Calculated properties

* clean monoclinic HfO2(-111) surface, surface Hf atom (bonded to 6 O, and to C of the adsorbate; 1.3 Å below the adsorbate-free surface's top heavy atom; one of 3 alike) beside intact adsorbed MgCp2, coverage 0.76 per nm²: r2SCAN+rVV10 (remark: partly dissociated, with a bond stretched by over 18%) length of the shortest hafnium–oxygen bond 2.07 Å, Hf-O bond length (max) 2.25 Å, distance from surface Hf to the bonded C atom of the adsorbate 2.57 Å